DFT results

According to DFT (PBE), C2GeSi [P-4m2, tetragonal] has a formation energy of 0.11 eV/atom.